DFT results

Task: estimate the revTPSS result for In4AsP3 (P-43m) (remark: doubtful: it includes the strain energy of another functional's geometry).
Answer: InP–InAs mixing energy (F-43m endmembers as reference) 4.045 meV atom⁻¹

Q: What does PBE+D3(BJ) give for ordered InAs₀.₇₅P₀.₂₅ (No. 215)?
A: The InP–InAs mixing energy (F-43m endmembers as reference) is 4.751 meV atom⁻¹.